[vdW-DF2] Au2SnSb (space group P-6m2): lowest ω_opt(Γ) (< 0 if imaginary) = 41.55 cm-1
[MACE-MPA-0 (machine-learned potential)] Ge2ZrSnO6 (space group P4/mmm): lowest ω_opt(Γ) (< 0 if imaginary) = -248.2 cm-1
[PET-OMat-S (machine-learned potential)] Pd14PtFe (space group Amm2): lowest ω_opt(Γ) (< 0 if imaginary) = 53.02 cm-1
[r2SCAN+D3(BJ)] C6H4Br2O2Se (space group Pc), at a pressure of 1.5 GPa: lowest ω_opt(Γ) (< 0 if imaginary) = 28.86 cm-1
[PET-OMat-S (machine-learned potential)] CoRh4Zr5 (space group P4/mmm): lowest ω_opt(Γ) (< 0 if imaginary) = 36.14 cm-1
[r2SCAN+D3(BJ)] C6H2F4 (space group P21/c), at 6 GPa: lowest ω_opt(Γ) (< 0 if imaginary) = 65.96 cm-1
[PET-OMat-S (machine-learned potential)] Pt2Nb3Ti3 (space group Pmm2): lowest ω_opt(Γ) (< 0 if imaginary) = 103.6 cm-1
[DFT (r2SCAN)] InPd6La2 (space group P-3m1): lowest ω_opt(Γ) (< 0 if imaginary) = 74.46 cm-1